DFT results

Hf3CrAl3Ge2 (hafnium chromium aluminum germanide) in No. 189; DFT-r2SCAN; maximum spin moment within an atomic sphere: 2.07 Bohr magnetons
Ni3OF5 in No. 1; r2SCAN+U; maximum spin moment within an atomic sphere: 1.82 Bohr magnetons